First-principles data

Crystal	Case	Method	Remark	A_iso(²⁹Si) [MHz]	b(²⁹Si) (A∥ = a + 2b) [MHz]
beta-Si3N4	Al–Mg complex (Al(Si)–Mg(Si)), charge 0, spin 1/2, about C1 symmetry, nucleus: Si with 4 N at 1.72 to 1.74 Å, 1.73 Å from the atom with the most spin, mean of 2 alike	DD-PBE0 on HSE06 geometries	the isotropic part lacks core polarization	27.4	0.30
diamond cubic Si	S–N complex (S(Si)–N(i)), charge 0, spin 1/2, about Cs symmetry, nucleus: Si with 1 S at 2.34 Å and 3 Si at 2.34 to 2.36 Å, with the most spin, mean of 2 alike	DD-PBE0 on HSE06 geometries	the cell is far too small for this state; the isotropic part lacks core polarization	-37.9	-7.68